formula  symmetry  case  functional  result
wurtzite AlN  #186  (Zr_Al + Ga_Al) complex, charge 0, spin 1/2, about Cs symmetry, nucleus: Al with 4 N at 1.87 to 1.93 Å, 2.93 Å from the atom with the most spin, mean of 2 alike  PBEsol on HSE06 geometries  e²qQ/h of ²⁷Al -4.17 MHz; integrated spin magnetization in the atom's Voronoi volume 0.026 electrons
corundum (Al2O3)  -  (C_O + C_O) complex, charge -1, spin 1/2, about C1 symmetry, nucleus: Al with 5 O at 1.81 to 2.12 Å and 1 C at 1.99 Å, 1.99 Å from the atom with the most spin  DFT-HSE06  e²qQ/h of ²⁷Al -12.5 MHz; quadrupolar asymmetry parameter ηQ 0.69; integrated spin magnetization in the atom's Voronoi volume 0.012 electrons; local s-channel spin population (PAW-sphere projection) 0.002 electrons; p-orbital spin population in the atom's PAW sphere 0.003 electrons; d contribution to the site's PAW-sphere spin magnetisation 0.004 electrons